First-principles data

transition-state theory on HSE06//r²SCAN+rVV10 with r²SCAN+rVV10's prefactor gives a single S adatom on bare InP(110) (remark: the same calculation in r2SCAN+rVV10 missed its lab check on barriers; probably depends on the cell's size) a rate per path of hopping in the second easiest direction (25 °C) of 2.5e-06 s⁻¹, a rate per path of hopping in the second easiest direction (100 °C) of 0.011 s⁻¹, a rate per path of hopping in the second easiest direction (250 °C) of 170 s⁻¹ and a rate per path of hopping in the second easiest direction (400 °C) of 35000 s⁻¹.